DFT results

GFN1-xTB (tight binding) gives GeSi13 (R3m) (-1% uniaxial strain along [1-100]) a computed direct band gap of 1.099 eV. PBE predicts that orthorhombic Hg1 N2 Si1 (Pna21) (P = 2.5 GPa) has a density ρ of 8.632 g cm⁻³, an average nearest-neighbor distance ⟨dNN⟩ of 1.887 Å and a shortest Hg nearest-neighbor distance of 2.300 Å. PBEsol predicts that Au4In5Ga3 (P-43m) has a cell volume per atom of 21.8 A^3/atom. Stillinger-Weber (force field) gives 24R-ZnS (R3m) (+1.5% biaxial strain in the (11-20) plane) a strain energy per atom of 2.630 meV atom⁻¹ and an average of the two in-plane principal stresses (tension taken as positive) of 1.400 GPa.